Simulation summary

Cs<sub>4</sub>SrSn<sub>3</sub>Se<sub>9</sub>(3-1-21) surface [No. 146] by r2SCAN+rVV10 (remark: perhaps lowered by a distortion) → surface energy 0.4 J/m²